gaseous Sn(OH)(dmap) (name: (1-dimethylamino-2-propoxo)(hydroxo)tin) was studied in ωB97X-D3(BJ), where its minimum Sn–O distance between central atom and ligand equals 2.013 angstrom, its largest Sn–O separation between centre and ligand equals 2.024 angstrom, its r(Sn-N) equals 2.375 angstrom, its smallest nitrogen–tin–oxygen angle equals 76 degrees, its max. bond angle N-Sn-O equals 84 degrees and its bond angle ∠(O–Sn–O) equals 97 degrees.